We ran PBEsol on the band of the scissor of CH2 bonded to C and N (mixed with the antisymmetric deformation of CH3 bonded to C; 2 modes per cell) at the reacting site before the step O-SiH2(NEt2)* + H2O → O-SiH2(OH)* + HNEt2 (earlier: SiH2(NEt2)2 binds at O-H and loses NEt2 as HNEt2) on a-InGaZnO4 with 6.9 surface OH sites per nm² (A_cell = 1.2 nm²) (remark: not checked against measurements; one small patch, and a learned potential made the glass; rough, from few k-points) and found that its absolute IR intensity A per cell (E ∥ surface, both directions summed) is 20 km/mol.

We ran r2SCAN on interstitial Si in zinc-blende ZnS (space group F-43m) (remark: this charge state isn't settled) and found that its Q_Bader(Si), q = 0 is 0.76 e and its Q_Bader(Si), q = -1 is 0.44 e.

We ran r²SCAN+rVV10 on one He atom on free-standing monolayer 1H-MoS2 with a vacancy of one Mo and all its six S neighbours (at the transition state for passing through) and found that its strain energy of the sheet is 0.06 eV and its total magnetic moment μ_tot (spin contribution) is 6 μ_B.

When the transition state of the gas-phase protolysis HfF3I + HI → HfF2I2 + HF (singlet path) is calculated with ωB97X-D3(BJ), the length of the breaking Hf–F bond is 2.07 Å, the breaking-bond Hf-F MBO is 0.60, the length of the breaking H–I bond is 1.79 Å, the breaking-bond H-I MBO is 0.63, the incipient Hf–I bond distance is 2.98 Å and the Mayer's bond order for the nascent hafnium-iodine bond is 0.51.

We ran PBEsol on HSE06 geometries on F on O's site next to Y on Hf's site in monoclinic HfO2 (space group P21/c) (charge -1, spin 1/2, on the O site with 3 Hf at a mean 2.08 Å, about C1 symmetry, nucleus: Hf with 7 O at 2.07 to 2.25 Å, 3.19 Å from the atom with the most spin) (remark: hardly checked against measurements for such a metal; the orbital term is left out, and may be large; the isotropic part lacks core polarization) and found that its Hf-177 isotropic HFCC is -10.5 MHz and its ¹⁷⁷Hf anisotropic hyperfine parameter b (A∥ = a + 2b) is 5.60 MHz.

We ran r2SCAN on a Si–Si defect pair (Si_As–Si_B) in cubic BAs (minimum-energy configuration at every charge state) (remark: not checked against measurements) and found that its algebraically smallest eigenvalue of Pij, the elastic dipole tensor, in the 0 charge state (positive if the crystal expands) is 9.8 eV, its second-largest principal component of the elastic dipole tensor for charge state 0 (positive if the defect expands the lattice) is 9.8 eV and its P1 in the 0 charge state (elastic dipole principal values ordered P1 ≥ P2 ≥ P3, positive for dilatation of the crystal) is 11.0 eV.

We ran HSE06 on Al on Hf's site next to Y on Zr's site in HfZrO4 (space group Pc) (polar orthorhombic phase, Hf and Zr in alternate (001) planes, charge -1, spin 1/2, about C1 symmetry, nucleus: O with 1 Al at 1.98 Å, 1 Hf at 2.05 Å and 1 Zr at 2.21 Å, 2.47 Å from the atom with the most spin) (remark: this charge is never the stable one) and found that its ¹⁷O HFC principal value Aii (lowest in magnitude) is -5.18 MHz, its oxygen-17 hyperfine interaction tensor eigenvalue with the middle absolute value is -5.62 MHz, its principal component of A(¹⁷O) with the largest absolute value is -59.4 MHz and its core-polarization contribution to the ¹⁷O isotropic hyperfine coupling constant is 15.1 MHz.

We ran HSE06+D3(BJ)//r²SCAN+rVV10 on a 6-atom Mn nanocluster on a single-layer 1T-PtSe2 nanosheet (most stable structure located, not reacted with the substrate) (remark: the same calculation in r2SCAN+rVV10 missed its lab check; rests on an intact structure that is metastable against reacting with the surface; the program warned about an electronic state) and found that its E_bind per atom, free-atom reference (positive = stable) is 1.87 eV and its fragmentation energy into adsorbed clusters of 4 and 2 atoms is 0.77 eV.

When the removal of one surface atom as WF6(g) on initially bare W(100), after adsorbing 10.0 F per nm² (0.80 nm² cell) is calculated with r²SCAN+rVV10 (remark: not checked against measurements; an upper bound; r2SCAN+rVV10's magnetism here may be an artefact), the lowest-energy removal cost among the sites examined, any ligands taken off the surface is 9.02 eV.

When an Ir substitutional on Ti in tetragonal perovskite BaTiO3 is calculated with r²SCAN with HSE06 band edges (remark: the perfect host is probably unstable at 0 K; a further charge may be stable), the most positive stable charge is 3 e and the lower end of the stable charge-state range is -1 e.

We ran DD-RSH-CAM on B on Se's site in Zn4SeS3 (space group P-43m) (an ordered alloy) and found that its nearest-neighbor B-Zn distance (charge state -1) is 2.11 Å, its distance of the B atom from the lattice site, charge -1 is 0.00 Å, its nearest-neighbor B-Zn distance (charge state -2) is 2.04 Å and its distance of the B atom from the lattice site, charge -2 is 0.00 Å.

When an O vacancy holding one H in amorphous In-Ga-Sn oxide (In:Ga:Sn = 4:1:1) (mean over sites) is calculated with DD-PBE0 (remark: a learned potential made the glass; not checked against measurements; some of its traps are shallow in r2SCAN, and may ionise in a larger cell; leaves out sites that trap nothing; at some sites another trap is over 1 eV lower), the (+1/−1) level's depth below the conduction band minimum is -0.60 eV and the trap depth below EC of the (+1/-1) level, after any downhill migration hop in each charge state is -0.82 eV.

We ran rev-vdW-DF2 on CH3C on aluminum-terminated D0₂₃-structured ZrAl3(110) and found that its Bader charge on the adsorbate (net) is -1.79 e, its Δφ on adsorption at 1.47 nm² per adsorbate is -0.03 eV and its harmonic ν_max of the adsorbate is 2952 cm⁻¹.

When a Si atom (bonded to 1 O at 1.67 Å, 1 N at 1.71 Å and 2 Si at 2.34 Å; bonded to the added N; 1.2 Å into the Si from the interface) at a regular Si-Si bond with added NH (charge 0; 0.8 Å into the Si from the interface) in a stack of nitrided SiO2 on (001) silicon is calculated with r²SCAN ΔSCF on HSE06 geometries (remark: atoms' shifts narrowly missed their lab check; one small model of the interface; the frozen core made Si's shifts 12% too large in test molecules), the Si 2p binding energy shift with respect to the same atom without the defect is 0.35 eV.

When a Ca–Cu defect pair (Ca_Al–Cu_i) in alpha-Al2O3 (charge +1, spin 1/2, about C1 symmetry, nucleus: Cu with 6 O at 1.86 to 2.03 Å and 2 Al at 2.23 to 2.27 Å, part of the defect and with the most spin) is calculated with HSE06, the net unpaired spin inside the atomic Voronoi polyhedron is 0.699 electrons, the net s-electron spin within the atom's projector augmented-wave sphere is 0.007 electrons, the PAW-sphere p spin population of the atom is -0.004 electrons and the d contribution to the site's PAW-sphere spin magnetisation is 0.702 electrons.

We ran r2SCAN on an O atom (neighbours Ga at 1.86 Å (which has 4 O), Ga at 1.87 Å (4 O), Ga at 1.88 Å (4 O); 3.59 Å from the defect) at an O vacancy holding one H (charge +1; as H on metal; the missing O was bonded to 2 Ga and 1 Zn; nearest metals Zn at 1.7 Å, Ga at 1.8 Å, Ga at 3.1 Å, Ga at 3.3 Å and Ga at 3.3 Å) in amorphous Ga-Zn oxide (Ga:Zn = 2:1) (remark: such values missed their lab check; a learned potential made the glass) and found that its ¹⁷O C_Q is 5.63 MHz and its asymmetry parameter η of the electric field gradient tensor is 0.16.

We ran r²SCAN molecular dynamics on the recoil ejection of Ga from the surface of GaN(0001) at an F coverage of 3/4 relative to the outermost Ga atoms (Ga kicked along the outward surface normal with 15.05 eV, bonded by 3 Ga-N and 2 Ga-F bonds, 1.78 Å beneath the topmost atom, 1.05 nm² supercell, T = 0 K, single trajectory) and found that its potential energy change at 71.83 fs is 7.78 eV, its potential energy change at 82.99 fs is 8.48 eV, its potential energy change at 97.5 fs is 8.49 eV, its potential energy change at 113.29 fs is 9.15 eV and its potential energy change at 126.86 fs is 9.31 eV.

When the reaction N-H* + N-Ga(NH2)2* → (N)2Ga(NH2)* + NH3 (condensation; following N-H* + GaMe3 → N-GaMe2* + CH4 and then N-GaMe2* + NH3 → N-GaMe(NH2)* + CH4 and then N-GaMe(NH2)* + NH3 → N-Ga(NH2)2* + CH4; the grafted Ga is bonded to one N and one NH2 of the surface) on AlN(10-10), with one NH2 on each top Al and one H on each top N (0.93 nm² cell) is calculated with transition-state theory on rev-vdW-DF2//r²SCAN+rVV10 (remark: not checked against measurements; the products lie above the transition state), the log10 of the rate coefficient for crossing the barrier, in s⁻¹, at 100 °C is 3.3, the log10 of the rate coefficient for crossing the barrier, in s⁻¹, at 200 °C is 5.3, the log10 of the rate coefficient for crossing the barrier, in s⁻¹, at 300 °C is 6.5 and the log10 of the rate coefficient for crossing the barrier, in s⁻¹, at 400 °C is 7.4.

We ran r2SCAN on a C–H defect pair (C_B–H_i) in zinc-blende BN (charge 0, C3v symmetry, local vibrational mode: the highest of 2, mainly a stretch of C-H) (remark: rough, as the stretch pulls hard on its neighbours) and found that its H→D isotope shift of the defect's harmonic vibrational frequency is -751.9 cm⁻¹, its harmonic H/D frequency ratio with the defect's H replaced by D is 1.366 and its ¹²C→¹³C isotope shift of the harmonic frequency for the defect's C atom is -5.2 cm⁻¹.

We ran r2SCAN on an O atom (bonded to 3 Ga; 3.27 Å from the defect) at interstitial H (charge +1; as a hydroxyl; nearest metals Ga at 2.4 Å, Ga at 2.5 Å, In at 2.5 Å, Ga at 2.7 Å and Ga at 3.3 Å) in a-In-Ga-O (cation ratio In:Ga = 1:5) (remark: not checked against measurements; a learned potential made the glass; without the cell's charged background, about 0.2 eV higher per unit of positive charge; with the core hole its sign may differ) and found that its O 1s binding energy shift without final-state effects, relative to the O average in the defect-free film is -0.09 eV and its change in the atom's initial-state O 1s binding energy on introducing the defect is 0.06 eV.

When an O vacancy with added H near the interface of amorphous La2O3 on amorphous SiO2 (6.0 Å into the amorphous SiO2 from interface 1) is calculated with TASK (remark: one site in one model; includes a wider rearrangement of the stack; the same calculation in HSE06 missed its lab check), the trap energy ET − EV for the +1/0 transition, with respect to the a-La2O3 valence band is 2.41 eV and the trap energy ET − EV for the 0/-1 transition, with respect to the a-La2O3 valence band is 3.22 eV.

We ran optB88-vdW//rev-vdW-DF2 on BH3* → BH2* + H* on Ru(0001) precovered with 6.9 Cl/nm² (lateral cell area: 1.02 nm²) (remark: the same calculation in rev-vdW-DF2 missed its lab check on clean surfaces' barriers; the saddle has no imaginary mode on a rigid slab; the saddle is mainly another motion than the bond's breaking) and found that its ETS − EIS, with the adsorbed reactant as initial state is 0.14 eV, its reverse barrier referenced to the products adsorbed separately is 0.40 eV and its ΔEa,app (covered − clean), with gas-phase reference states is 1.20 eV.

We ran binary-encounter-Bethe (BEB) theory on Hartree-Fock orbitals with an ωB97M-V threshold on gaseous Zn(nBu) (name: butylzinc) (remark: this method missed its lab check) and found that its maximum total electron-impact ionization cross section is 14.1 Å².

We ran HSE06 on a Ga–vacancy defect pair (Ga_Zr–Va_O) in m-ZrO2 (charge -2, spin 1/2, on the O site with 3 Zr at a mean 2.09 Å, about C1 symmetry, nucleus: O with 3 Zr at 2.04 to 2.18 Å, 3.82 Å from the atom with the most spin) and found that its PAW-sphere p spin population of the atom is 0.003 electrons.